Computed values

beta-gallium sesquioxide, N at the O position next to N at the O position, charge +1, spin 1/2, on the O site with 3 Ga at a mean 1.87 Å and the O site with 3 Ga at a mean 1.87 Å, about C2h symmetry, nucleus: Ga with 5 O at 1.90 to 2.08 Å and 1 N at 2.30 Å, 2.3 Å from the atom with the most spin, mean of 2 alike / HSE06 (remark: this charge is never the stable one; the isotropic part lacks core polarization) / principal ⁶⁹Ga hyperfine value (smallest in size) 55.4 MHz / principal ⁶⁹Ga hyperfine value (middle in size) 56.9 MHz / principal ⁶⁹Ga hyperfine value (largest in size) 89.3 MHz
indium gallium zinc oxide (P2/m, no. 10), O self-interstitial, Ga and Zn ordered in rows, charge +1, spin 1/2, about Cs symmetry, nucleus: Ga with 5 O at 1.87 to 2.04 Å, 2.04 Å from the atom with the most spin / HSE06 (remark: the state is in doubt; the isotropic part lacks core polarization) / principal ⁶⁹Ga hyperfine value (smallest in size) -12.0 MHz / principal ⁶⁹Ga hyperfine value (middle in size) -12.3 MHz / principal ⁶⁹Ga hyperfine value (largest in size) -12.8 MHz
hexagonal gallium mononitride, Cu at the Ga position, charge -1, spin 1/2, about Cs symmetry, nucleus: Ga with 4 N at 1.92 to 1.97 Å, 3.14 Å from the atom with the most spin, mean of 2 alike / HSE06 (remark: the isotropic part lacks core polarization) / principal ⁶⁹Ga hyperfine value (smallest in size) -20.0 MHz / principal ⁶⁹Ga hyperfine value (middle in size) -21.3 MHz / principal ⁶⁹Ga hyperfine value (largest in size) -22.5 MHz